DFT results

formula & space group & method & energy above hull (E_hull) [meV/atom] & cohesive energy [eV atom⁻¹] & volumetric mass density [g cm⁻³] & formation enthalpy with spin-orbit coupling [eV atom⁻¹] \\
\hline
PtSnTe & P213 & r2SCAN meta-GGA & 14 & 4.29 & 10.46 & -0.532 \\